First-principles data

Within DFT-LDA, Ta2NbCN2 (space group Pm) (+1.5% biaxial strain in the (100) plane) is found to have a calculated electronic band gap of 0.00 eV.

Au1 Bi2 Pd1 Sn6 (space group P2, no. 3) was studied in DFT-LDA, where its calculated electronic band gap equals 0.00 eV.